{"compound": "α-quartz SiO2", "space_group": "P3221", "system": "germanium at the silicon position adjacent to boron at the silicon position, net spin 1 μB at charge -2 and 0 μB at charge -3, in a metastable form at charge -2", "method": "HISS", "remark": "it has rearranged away from the named sites; one charge is never the lowest (negative U); the pair isn't bound at some charges; an unsure charge correction; this method missed its lab check", "(2-/3-) charge transition level above the VBM [eV]": 6.04, "(2-/3-) charge transition level below the CBM [eV]": 2.93}